First-principles data

## ZnSnAs2P12 in Pnma, No. 62
GGA-PBEsol results
ρ_calc: 3.71 g/cc

## Pt2PbSn in P-6m2, No. 187
GGA-PBEsol results
ρ_calc: 14.21 g/cc
N(EF): 0.41 per eV per atom

## Ni3Cu2Be4Zn2 in I4/mmm, No. 139
r²SCAN results
ρ_calc: 7.11 g/cc
decomposition energy ΔEd (compound minus competing phases): 21 meV/atom
cohesion energy: 3.92 eV per atom
N(EF): 0.33 per eV per atom

## 6R-lead iodide
rev-vdW-DF2 results
ρ_calc: 5.97 g/cc
decomposition energy ΔEd (compound minus competing phases): -632 meV/atom
experiment: PbI2 (hexagonal (brucite type), P-3m1): density 6.16 g/cm³

## defect chalcopyrite mercury gallium selenide
optB86b-vdW results
ρ_calc: 6.00 g/cc
decomposition energy ΔEd (compound minus competing phases): -24 meV/atom
experiment: density 6.185 g/cm³ (tetragonal, X-ray density)

## ThNH in F-43m
r2SCAN+rVV10 results
ρ_calc: 9.43 g/cc
decomposition energy ΔEd (compound minus competing phases): -120 meV/atom
cohesion energy: 5.99 eV per atom

## Ni5Cu2 in C2/m, No. 12
r²SCAN results
ρ_calc: 9.28 g/cc
decomposition energy ΔEd (compound minus competing phases): 33 meV/atom
cohesion energy: 4.40 eV per atom
N(EF): 0.94 per eV per atom

## LiCrSi2O6 in C2/c, No. 15
r2SCAN+U results
ρ_calc: 3.43 g/cc
decomposition energy ΔEd (compound minus competing phases): -8 meV/atom